Hf₂PtSe₃Te₃ [Cm, #8], +0.8% uniaxial strain parallel to [100]
functional: HSE06+D3
longest distance from Pt to its first shell of neighbours: 2.705 Å
mean transverse strain: -0.117 %